crystal	symmetry	system	theory	remark	highest optical phonon frequency at Γ [1/cm]
CaMgW2Se8	I-4	-	PET-OMAD-S (machine-learned potential)	without LO-TO splitting	309
LiBeAs	P4/nmm	-	LDA	without LO-TO splitting	572
CrCl3	-	sheet	SevenNet-l3i5 (machine-learned potential)	without LO-TO splitting	378
Hg₆SSe₅	R3	-	SevenNet-l3i5 (machine-learned potential)	without LO-TO splitting	221